DFT results

When zirconium oxysulfide (#198) is calculated with HSE06 with spin-orbit coupling, the calculated band gap is 3.47 eV. We ran r2SCAN+rVV10 on the potassium trisulfide(2 2 1) surface (#36) and found that its surface energy γ is 0.33 J m⁻². When Mg₄CdTe₅ (#156) is calculated with HSEsol, the calculated band gap is 2.42 eV. When CaAg₃Ge (#129) is calculated with r2SCAN+rVV10, the current spin polarization (I_maj − I_min)/(I_maj + I_min) is 0.00 %, the rms Fermi velocity is 6.15 10⁵ m/s, the ħω_p (minimum over directions) is 3.57 eV, the bulk resistivity times mean free path, ρ_0λ is 18.6 10⁻¹⁶ Ω m², the resistivity–mean free path product along the most favorable axis is 11.9 10⁻¹⁶ Ω m² and the resistivity × electron MFP, worst axis is 25.9 10⁻¹⁶ Ω m². When Ag₂S₃ (#43) is calculated with r2SCAN+rVV10, the theoretical density is 4.64 g/cc, the energy relative to competing phases is 113 meV atom⁻¹ and the E_coh is 3.10 eV per atom. We ran r2SCAN's bands fitted to HSE06's (with spin-orbit coupling) on Na₃CuTe₂ (#62) and found that its energy gap E_g of the band structure used, at the HSE06+SOC level is 1.60 eV. When MgBeSe₂ (#122) is calculated with r2SCAN+rVV10, the V/N is 21.1 Å³/atom. When Mg4ZnSe5 (R3m) is calculated with DFT (r2SCAN), the aa component of the lattice thermal conductivity tensor at 300 K (BTE with r2SCAN force constants) is 15.54 W/mK, the lattice thermal cond. κ_latt ∥ b (T = 300 K, r2SCAN, Boltzmann eq.) is 15.54 W/mK, the lattice thermal conductivity along [001] at 300 K obtained by solving the BTE with r2SCAN force constants is 10.95 W/mK, the phonon mean free path at 50% cumulative lattice thermal conductivity at 300 K (BTE, r2SCAN) is 73.0 nm, the κ_L (avg., isotopically pure, 300 K, r2SCAN-BTE) is 15.02 W/mK and the 4ph scattering rate Γ_4ph normalised by the total rate for heat-carrying modes at 300 K (BTE with r2SCAN force constants) is 14.6 %. We ran DD-RSH-CAM with spin-orbit coupling on orthorhombic germanium monosulfide (#62) and found that its calculated difference between the lowest direct and fundamental band gaps (E_dir − E_g) in DD-RSH-CAM is 0.06 eV. When the Th₂Cu₇Ga₃(0 0 1) surface (#10) is calculated with DFT (r2SCAN), the surface energy γ is 1.36 J m⁻². We ran DD-RSH-CAM on AlSiCN (#156) and found that its calculated difference between the lowest direct and fundamental band gaps (E_dir − E_g) in DD-RSH-CAM is 0.84 eV. We ran DFT (r2SCAN) on Ta2Co6C (Fm-3m) and found that its calculated band gap is 0.00 eV. We ran hybrid DFT (HSE06) on La2TiO5 (Pnma) and found that its net magnetic moment μ is 0.00 μ_B/atom. We ran DFT (r2SCAN) on the (111) surface of Mn2CoB2 (P4/mbm) and found that its surface energy γ is 2.99 J m⁻². We ran phonons alone in r2SCAN, at 300 K on DyNi₂Ga (#51) and found that its electron mean free path λ at 300 K (r2SCAN, with any SOC correction) is 9.2 nm and its phonon contribution to the electrical resistivity at 300 K is 15.89 micro-ohm cm. We ran r2SCAN+rVV10, for the best-conducting or the mean polarisation on Cu5As2 (Ibam) (remark: above a zero of ε1 at 1.57 eV that is too damped to count) and found that its energy of the first plasmon for the polarisation of highest conductivity or averaged over polarisations is 16.95 eV.